Simulation summary

formula & symmetry & case & functional & result \\
\hline
TiSn2Pt2Se10 & - & sheet & HSE & calculated widest gap near the Fermi level 0.890 eV; calculated gap between filled and empty levels 0.890 eV \\
HfZr$_{5}$N$_{6}$ & P$\bar{6}$m2, #187 & - & r²SCAN+SOC & density of states within about 0.4 eV of the Fermi level 0.243 states/eV per atom \\
HgGa$_{4}$P$_{4}$Se & R3m, #160 & - & TM & hole mass (harmonic mean over directions) 0.289 m_e \\
SrZn$_{3}$ & Pmmn, #59 & - & r²SCAN & formation energy -0.23 eV/atom \\
PtTa$_{2}$Te$_{6}$ & P$\bar{1}$, #2 & - & rev-vdW-DF2 & density of states within about 0.4 eV of the Fermi level 0.480 states/eV per atom \\
Sc$_{2}$W$_{2}$C$_{3}$(0 0 1) surface & C2/m, #12 & t$_{film}$ = 15.5 Å & DFT-LDA & work function 4.57 eV \\
Ga$_{2}$SiGeO$_{6}$ & P31m, #157 & - & SCAN+rVV10 & hole mass (harmonic mean over directions) 1.009 m_e; energy of mixing from GaGeO3 and GaSiO3 in the P-31m structure -13.05 meV/atom \\
Y$_{2}$Co$_{3}$Ge & R$\bar{3}$m, #166 & $\mathrm{Zr_{Y}}$, 1 in every 8 substituted & r²SCAN & substitution energy -0.28 eV \\